{"compound": "IrPdSi₂", "space_group": "Pmn2₁", "system": "(1 0 0) surface, 5.2 Å thick layer", "method": "r2SCAN meta-GGA", "density of states within about 0.4 eV of the Fermi level [states/eV per atom]": 0.348}
{"compound": "NbSeTe", "space_group": "P6₃mc", "system": "two-dimensional crystal, 3 layers thick", "method": "rev-vdW-DF2", "remark": "doubtful", "work function [eV]": 5.42}
{"compound": "Ga2BAsSb2", "space_group": "Imm2", "system": "(100) surface, 7.9 Å film", "method": "GGA-PBEsol", "mean distance to the nearest neighbour [Å]": 2.270, "distance between the film's outermost nuclei [Å]": 6.602, "shortest distance between two atoms [Å]": 2.044}
{"compound": "Co₄SiGe₃", "space_group": "R3", "method": "r2SCAN meta-GGA", "formation energy [eV per atom]": -0.13}